Calculations on ZnV2O6 in C2 (+2.4% biaxial strain in the (001) plane, other dimensions held) with DFT-PBE (remark: doubtful: this method may have relaxed the cell to another structure than the given one) yield a me* of 5.17 m0.

With GLLB-SC, we obtain for Ge3SSeTe in Cm a me* of 0.21 m0.

With GLLB-SC, we obtain for MgPb3Se2Te2 in P3m1 (remark: doubtful) a me* of 0.71 m0.

Calculations on Ge4SSeTe2 in Pm with rev-vdW-DF2 yield a me* of 0.25 m0.

Calculations on ordered Sn0.5Si0.5O2 in C2 (+0.75% uniaxial strain along [010]) with DFT-PBEsol yield a me* of 0.63 m0.

Calculations on BaCaTi2O6 in P4/mmm (+2% uniaxial strain along [001], other dimensions held) with DFT-PBEsol yield a me* of 0.56 m0.

Calculations on a 2D sheet of ordered MoS1.5Te0.5 (+1.5% biaxial strain in its plane) with DFT-PBEsol yield a me* of 0.47 m0.

Calculations on TiF2Cl2 in Cmmm (+1% biaxial strain in the (010) plane) with DFT (r2SCAN) (remark: doubtful) yield a me* of 1.55 m0.

Calculations on TiO2 in P6_222 with DFT-PBE yield a me* of 1.19 m0. In experiments on TiO2 (anatase, I41/amd), the electron mass is 1 m_e (approximate).

With DFT (r2SCAN), we obtain for PbSi7C8 in P3m1 a me* of 0.41 m0.

With WC, we obtain for MgCdZn2Si2O8 in C2 a me* of 0.34 m0.

With DFT (LDA), we obtain for Hf2GeSiO8 in C2/m a me* of 0.42 m0.

With DFT-PBE, we obtain for cubic perovskite CaSnO3 a me* of 0.22 m0.

With DFT (r2SCAN), we obtain for Tl2CsScF6 in I4/m a me* of 0.54 m0.

With PBE+D3, we obtain for Mg2SnSiN4 in I-4 a me* of 0.27 m0.

Calculations on half-Heusler HfNiSi (+3% biaxial strain in the (001) plane) with DFT-PBE yield a me* of 0.84 m0.

Calculations on SiC in P-6m2 (+3.6% biaxial strain in the (0001) plane, other dimensions held) with r2SCAN+rVV10 yield a me* of 0.39 m0. Experimentally, unstrained SiC (α, wurtzite, P63mc) has an electron mass of 0.6 m_e.

With mBJ, we obtain for moganite (SiO2) (-1% uniaxial strain along [001]) a me* of 0.57 m0. As measured, SiO2 (amorphous) has an electron mass of 0.5 m_e (film, tunnelling effective mass, thermally grown thin oxide, Fowler-Nordheim tunnelling).

With PW91, we obtain for magnesite (MgCO3) in R-3c a me* of 1.31 m0.

With DFT-PBE, we obtain for Cs2S3 in Cmc2_1 (+5.4% shear strain between [010] and [001]) a me* of 0.71 m0.

With DFT-PBEsol, we obtain for ordered Hf0.5Zr0.5O2 in P-4m2 (+3% uniaxial strain along [110]) a me* of 0.80 m0.

With DFT (r2SCAN), we obtain for HfWO5 in Pmm2 a me* of 0.93 m0.

With DFT-PBEsol, we obtain for BeCd3S2Se2 in P3m1 (-0.5% biaxial strain in the (11-20) plane) a me* of 0.13 m0.

Calculations on LiBiO3 in R-3 with r2SCAN+D4 yield a me* of 0.39 m0.